When Sm₄Pt₃Zn in Pmm2, no. 25 is calculated with PBEsol+DMFT at 600 K with a fixed double counting, paramagnetic (remark: 4f levels left out; 4f moments left out), the paramagnet's gap by DMFT is 0.0 eV, the mass enhancement by DMFT is 1.00, the electronic heat capacity coefficient γ by DMFT, per formula unit is 11.7 mJ/(mol K²), the largest instantaneous local moment along one axis by DMFT is 0.92 μB and the paramagnet's largest lasting local moment along one axis by DMFT is 0.00 μB.

We ran PBEsol+DMFT at 600 K with a fixed double counting, paramagnetic on Ti₂SnC MAX phase and found that its paramagnet's gap by DMFT is 0.0 eV, its mass enhancement by DMFT is 1.14, its electronic heat capacity coefficient γ by DMFT, per formula unit is 4.7 mJ/(mol K²), its largest instantaneous local moment along one axis by DMFT is 1.58 μB and its paramagnet's largest lasting local moment along one axis by DMFT is 0.07 μB.

We ran r²SCAN+DMFT at 600 K with a fixed double counting, paramagnetic on MnIr₅ in P2/m, no. 10 and found that its paramagnet's gap by DMFT is 0.0 eV, its largest instantaneous local moment along one axis by DMFT is 2.88 μB and its paramagnet's largest lasting local moment along one axis by DMFT is 2.20 μB.

We ran PBEsol+DMFT at 600 K with J = 0.4 eV and a fixed double counting, paramagnetic on Fe2NiB in Pnma (j: 0.4, double counting: fixed, bands: pbesol, kelvin: 600) and found that its paramagnet's gap by DMFT is 0.0 eV, its mass enhancement by DMFT is 1.59, its electronic heat capacity coefficient γ by DMFT, per formula unit is 30.3 mJ/(mol K²), its paramagnet's largest lasting local moment along one axis by DMFT is 0.50 μB and its largest instantaneous local moment along one axis by DMFT is 1.71 μB.

We ran r²SCAN+DMFT at 600 K with a fixed double counting, paramagnetic on Ni₆AlSn in P4/mmm, no. 123 and found that its paramagnet's gap by DMFT is 0.0 eV and its paramagnet's largest lasting local moment along one axis by DMFT is 0.20 μB.

We ran r²SCAN+DMFT at 600 K with a fixed double counting, paramagnetic on MnCuAl₂ in P4/mmm, no. 123 and found that its paramagnet's gap by DMFT is 0.0 eV, its largest instantaneous local moment along one axis by DMFT is 2.75 μB and its paramagnet's largest lasting local moment along one axis by DMFT is 2.26 μB.

We ran r²SCAN+DMFT at 600 K with a fixed double counting, paramagnetic on HoPt₅Si in P4/mmm, no. 123 (remark: 4f levels left out; 4f moments left out) and found that its paramagnet's gap by DMFT is 0.0 eV, its mass enhancement by DMFT is 1.04, its electronic heat capacity coefficient γ by DMFT, per formula unit is 3.0 mJ/(mol K²), its largest instantaneous local moment along one axis by DMFT is 0.89 μB and its paramagnet's largest lasting local moment along one axis by DMFT is 0.02 μB.

We ran r²SCAN+DMFT at 600 K with a fixed double counting, paramagnetic on CaNi₂SiAs in I4mm, no. 107 and found that its paramagnet's gap by DMFT is 0.0 eV and its mass enhancement by DMFT is 1.22.

When Mn₃CoSi₄ in R3, no. 146 is calculated with r²SCAN+DMFT at 600 K with a fixed double counting, paramagnetic, the paramagnet's gap by DMFT is 0.0 eV, the largest instantaneous local moment along one axis by DMFT is 1.86 μB and the lasting local moment by DMFT is 0.45 μB.

When Ca₄Ni₃C₅ in C2/m, no. 12 is calculated with PBEsol+DMFT at 600 K with a fixed double counting, paramagnetic, the paramagnet's gap by DMFT is 0.0 eV, the mass enhancement by DMFT is 1.15, the electronic heat capacity coefficient γ by DMFT, per formula unit is 7.2 mJ/(mol K²), the instantaneous local moment by DMFT is 1.023 μB and the lasting local moment by DMFT is 0.07 μB.

We ran r²SCAN+DMFT at 600 K with a fixed double counting, paramagnetic on Fe₆GeB₂ in Immm, no. 71 and found that its paramagnet's gap by DMFT is 0.0 eV, its largest instantaneous local moment along one axis by DMFT is 2.08 μB and its paramagnet's largest lasting local moment along one axis by DMFT is 1.20 μB.

When Cr₂TiS₄ in C2/m, no. 12 is calculated with PBEsol+DMFT at 600 K with a fixed double counting, paramagnetic, the paramagnet's gap by DMFT is 0.0 eV, the largest instantaneous local moment along one axis by DMFT is 3.55 μB and the lasting local moment by DMFT is 3.33 μB.